Formula & Space group & Method & Result \\
\hline
LiGe$_3$N$_4$ & Imm2 & HSE06 & calculated band gap E$_g$ 3.9 eV \\
Na$_2$AgPS$_4$ & P2$_1$ & r2SCAN & G 12 GPa; Young's modulus 32 GPa \\